{"formula": "MgF2", "sg": "P42/mnm", "case": "rutile-type structure, in shear on (001) along [010], other stresses relaxed", "xc": "r2SCAN meta-GGA", "interatomic distance of the most elongated Mg-F neighbor pair at 17.5% applied shear strain [Å]": 1.988, "interatomic distance of the most elongated Mg-F neighbor pair at 21% applied shear strain [Å]": 1.996, "interatomic distance of the most elongated Mg-F neighbor pair at 24.5% applied shear strain [Å]": 2.007, "interatomic distance of the most elongated Mg-F neighbor pair at 28% applied shear strain [Å]": 2.024, "interatomic distance of the most elongated Mg-F neighbor pair at 31.5% applied shear strain [Å]": 2.047, "interatomic distance of the most elongated Mg-F neighbor pair at 33.2% applied shear strain [Å]": 2.071}